Calculated properties

According to optB88-vdW//rev-vdW-DF2, the elementary step CH3OH(ad) → CH2OH(ad) + H(ad) on acac-modified Rh(211) (ligand density 1.7 nm⁻²) (1.78 nm² cell, acac: acetylacetonate) (remark: the same calculation in rev-vdW-DF2 missed its lab check on clean surfaces' barriers; the barrier may be too high, as the path starts above the reactants' lowest state) has a transition-state energy relative to the adsorbed reactant of 0.81 eV and a reverse Ea relative to isolated adsorbed products of 0.84 eV.

According to DD-PBE0 on HSE06 geometries, an aluminum-vacancy complex in cubic C (carbon) [Fd-3m] (charge -1, spin 1, about D3d symmetry, nucleus: C with 4 C at 1.52 to 1.55 Å, 1.52 Å from the atom with the most spin, mean of 6 alike) has an isotropic ¹³C hyperfine coupling constant of -4.15 MHz, an axial component b of the carbon-13 hyperfine tensor (A∥ = a + 2b) of 0.43 MHz and an atomic spin population (Voronoi partitioning) of -0.001 electrons.

At the LAK on r2SCAN geometries level, a Ga atom (bonded to 4 O; 3.48 Å from the defect) at an O vacancy (charge 0; the missing O was bonded to 1 In, 1 Ga and 1 Zn; nearest metals Zn at 1.5 Å, Ga at 1.7 Å, In at 2.5 Å, In at 3.1 Å and Ga at 3.4 Å) in a-InGaZnO (In:Ga:Zn = 3:2:1) (remark: such values missed their lab check; a learned potential made the glass; the sign means little, as η is near 1) shows a ⁷¹Ga QCC (C_Q) of -22.9 MHz.

At the DFT-r2SCAN level, O diffusion along the coincidence interface of W(001) with TiN(001) (8:9 heterointerface supercell, azimuthal angle 45°, misfit strain of -0.2% and -0.2% accommodated in TiN) (remark: this method missed its lab check; an idealized interface) shows an energy barrier for interstitial oxygen migration parallel to [010] of 1.75 eV and an energy barrier for interstitial oxygen migration parallel to [-100] of 1.75 eV.

According to DFT-HSE06, a Ge vacancy defect near the (001) Ge/SiO2 interface (7.7 Å into the Ge from interface 1, at a site bonded to 4 Ge) (remark: one site in one model) has an integrated spin density in charge state +1 of 1 μB, a shortest Ge–Ge internuclear distance across the vacancy with defect charge q = +1 of 3.54 Å and a maximum Hirshfeld spin moment on a single atom (Ge), charge state +1 of 0.32 μB.

At the DFT-r2SCAN level, an In atom (bonded to 5 O at 2.05 to 2.25 Å) in amorphous In-Ga-Zn oxide (In:Ga:Zn = 5:1:3) (defect-free, quenched sample 5) (remark: such values missed their lab check, which had only other elements; a learned potential made the glass) shows a ¹¹⁵In NMR quadrupolar coupling parameter C_Q of 246 MHz and a quadrupole asymmetry parameter η of 0.66.

According to DD-PBE0 on HSE06 geometries, Si on Zr's site next to interstitial O in monoclinic ZrO2 [P21/c] (charge +1, spin 1/2, about C1 symmetry, nucleus: O with 1 O at 1.32 Å and 2 Zr at 2.24 to 2.55 Å, 1.32 Å from the atom with the most spin) has an isotropic hyperfine interaction with the oxygen-17 nucleus of -25.5 MHz, an anisotropic ¹⁷O hyperfine coupling constant b (A∥ = a + 2b) of -62.6 MHz, a ¹⁷O nuclear quadrupole coupling e²Qq/h of -14.9 MHz and an atomic spin population (Voronoi partitioning) of 0.350 electrons.

According to r2SCAN+rVV10, MoS2 (2H polytype, P63/mmc) containing 3.7×10²⁰ Te atoms per cm³ on 1% of its S lattice sites (periodically doped layered bulk, dopants neutral, r2SCAN+rVV10 cell kept as before doping) (remark: not checked against measurements) has a mean linear strain ε_lin if the fixed-cell constraint were released of 0.188 %, a lattice strain Δc/c₀ at zero stress of 0.378 %, a linear strain transverse to c on releasing the cell constraint of 0.093 %, a fractional lattice constant change divided by dopant number density of 5.10 Å^3 and a calculated change in Eg due only to the lattice strain from the dopants of 0.019 eV.